First-principles data

B on Zn's site in ZnInGaO4 (space group R3m) (ordered model, charge +1) was studied in DFT-r2SCAN, where its d(B–O) to the closest O atom equals 1.54 Å, its B–O stretching force constant for the nearest O atom equals 3.9 eV/Å², its 2nd to 4th shortest B–O interatomic distance equals 1.55 Å, its B–O stretching force constant for the 2nd to 4th nearest O atoms equals 2.8 eV/Å², its B–O distance (5th nearest O atom) equals 2.81 Å and its B–O stretching force constant for the 5th nearest O atom equals -0.6 eV/Å².